Calculated properties

Hf2WTiO8 (Imm2), (010) surface, 10.1 Å film / r2SCAN (remark: doubtful) / spin polarization around the Fermi energy 92.49 % / maximum local spin moment 0.555 μB
Mo3W2Ta (P4/mmm), Ti incorporated on the Ta sublattice, on 1 of 4 sublattice sites / PET-MAD-S 1.6 (machine-learned potential) / energy of substitution -0.14 eV
Cd2SSe (I-42d), neutral Se-on-S antisite, 40-atom cell, from the pure elements / LDA / ΔEf 0.29 eV
In4CuAg (Fmmm) / r2SCAN / unit-cell parameter a 9.523 Å / length of lattice vector b 9.523 Å / lattice parameter c 11.21 Å